Calculated properties

Within r2SCAN meta-GGA, NbAg2SbO6 in #74 is found to have an energy of formation of -1.58 eV/atom.

Within r2SCAN meta-GGA, Ti5Si3 in #140 is found to have a net moment of 0.00 μB/atom.

W4Co3N8 in #194 was studied in r2SCAN meta-GGA, where its net moment equals 0.00 μB/atom.

Au2CsI3 in #63 was studied in r2SCAN+rVV10, where its net moment equals 0.00 μB/atom.

Within r2SCAN+rVV10, GaTlS2 in #140 is found to have a mass that the first step gives off as S of 9.5 %.

Within r2SCAN+U, V2BaF6 in #194 is found to have a volume of 16.2 Å³/atom.

Within DFT (PBE), EuCo2Al9 in P6/mmm is found to have a largest atomic moment of 6.86 μB, a magnetisation of 0.39 T, a size of the spin polarisation at Fermi level of 30 % and a lead of parallel spins over the best other order of 0.0 meV per magnetic atom.

Within r2SCAN meta-GGA, FeMn3P4 in #9 is found to have an energy of formation of -0.50 eV/atom.

Within DD-r2SCANH, BePO3F in P3m1 is found to have an excess of the least direct gap over the band gap by DD-r2SCANH of 0.05 eV.

La3Fe2O10 in C2/m was studied in DFT (PBE), where its density equals 5.84 g/cm³, its energy above competing phases equals 26 meV/atom, its cohesive energy equals 5.83 eV/atom and its states at Fermi level equals 0.46 per eV per atom.

Within r2SCAN+U+rVV10, Mn2ZnCl6 in #58 is found to have a density of 3.33 g/cm³ and an energy above competing phases of 29 meV/atom.

P4O9 in #148 was studied in r2SCAN+D4, where its density equals 2.60 g/cm³ and its energy above competing phases equals 61 meV/atom.

Be2ZnN2 in #137 was studied in HSE06 hybrid DFT, where its theoretical least direct gap equals 4.24 eV, its density equals 4.41 g/cm³ and its energy above competing phases equals 20 meV/atom.

WHf3N in #63 was studied in r2SCAN+rVV10, where its energy of formation equals -0.70 eV/atom.

Ni3Sc3As2P in #189 was studied in DFT (PBE), where its net moment equals 0.00 μB/atom.

PbS2O7 in #15 was studied in r2SCAN+rVV10, where its net moment equals 0.00 μB/atom.

Ta3Sb2O10F in #1 was studied in r2SCAN+rVV10, where its net moment equals 0.00 μB/atom.

TcWNa2O6 in #11 (element: Tc) was studied in PBEsol+U+V (U and V by linear response), where its largest moment of an atom by PBEsol+U+V equals 1.51 μB.

MoWNiO7 in #146 was studied in r2SCAN+U, where its volume equals 18.2 Å³/atom.

ReHfB4 in #65 was studied in r2SCAN meta-GGA, where its volume equals 9.6 Å³/atom.

CoGeF8 in #14 was studied in r2SCAN+U, where its energy of formation equals -2.12 eV/atom.

Zr4Mg6As5Se5 in #164 was studied in r2SCAN+rVV10, where its density equals 5.21 g/cm³, its cohesive energy equals 4.51 eV/atom and its states at Fermi level equals 0.291 per eV per atom.

Within r2SCAN meta-GGA, AgAs2O6 in #12 is found to have a largest atomic moment of 0.46 μB and a magnetisation of 0.00 T.

Within DFT (PBE), CrSrHO2 in #51 is found to have a largest atomic moment of 2.07 μB, a magnetisation of 0.00 T and a lead of parallel spins over the best other order of -190 meV per magnetic atom.